Simulation summary

Crystal & Space group & Case & Theory & Remark & Result \\
\hline
L10 NiPd & P4/mmm & 1 + 1 superlattice & r²SCAN & - & magnetic moment 0.60 μ_B/atom \\
AuCuSn$_{2}$ & Pmma, No. 51 & - & r²SCAN & - & density of electronic states g(E) within roughly 0.4 eV on either side of the Fermi level 0.352 states/eV per atom \\
RbNaH$_{2}$O$_{2}$ & Pm, No. 6 & - & PBEsol+D3(BJ) & doubtful & directional harmonic mean hole mass ⟨1/m$_{h}$*⟩⁻¹ 1.544 m_0 \\
Ti4CoNiCu2 & P4mm & 1 + 1 superlattice & EAM (force field) & - & Hill-averaged shear modulus G$_{H}$ 35.75 GPa; Young's modulus (Voigt–Reuss–Hill average) 97.20 GPa; max. Γ phonon freq. (computed cell) 289.1 cm⁻¹; isotropic Poisson ratio (VRH) 0.360; isotropic aggregate V$_{P}$ 5.115 km/s; shear sound speed (polycrystalline) 2.395 km/s \\